Computed values

Calculations on Y2SeS in R3m with r2SCAN yield an atomic volume of 22.7 Å3/atom.